DFT results

Formula & Space group & Functional & Result \\
\hline
WMoTe2Se2 & P-6m2 & r2SCAN+rVV10 & C11 165 GPa; C12 36.5 GPa; C13 11.3 GPa; C33 46.6 GPa; C44 16.9 GPa \\
LaMgCuGe2 & I-4m2 & DFT (r2SCAN) & C11 147 GPa; C12 45.0 GPa; C13 53.3 GPa; C33 113 GPa; C44 44.0 GPa; C66 45.2 GPa \\
Na2LiP3O9·4H2O & P-1, #2 & DFT (r2SCAN) & C24 -2.1 GPa; C25 2.9 GPa; C26 3.9 GPa; C34 -3.6 GPa; C35 -1.3 GPa; C36 2.8 GPa \\
AgCuHgGeS4 & I-4, #82 & DFT (r2SCAN) & C11 89.3 GPa; C12 61.5 GPa; C13 59.2 GPa; C33 81.2 GPa; C44 28.7 GPa; C66 32.3 GPa \\
ErPtGe2 & Immm, #71 & DFT (r2SCAN) & C11 197 GPa; C12 64.9 GPa; C13 107 GPa; C22 258 GPa; C23 79.8 GPa; C33 183 GPa \\
C16H12N2O6Zn & P-1, #2 & r2SCAN+rVV10 & C11 23.0 GPa; C12 15.4 GPa; C13 19.1 GPa; C22 34.0 GPa; C23 18.2 GPa; C33 42.6 GPa \\
SrCuIn6 & P4/mmm, #123 & DFT (r2SCAN) & C11 66.8 GPa; C12 33.9 GPa; C13 40.3 GPa; C33 84.8 GPa; C44 23.9 GPa; C66 20.9 GPa \\
Sc4GeP2 & Cmcm, #63 & DFT (r2SCAN) & C11 151 GPa; C12 66.1 GPa; C13 51.0 GPa; C22 127 GPa; C23 68.1 GPa; C33 154 GPa \\